[HSEsol+SOC] Ta2ZnC (R-3m, no. 166): theoretical band gap = 0.00 eV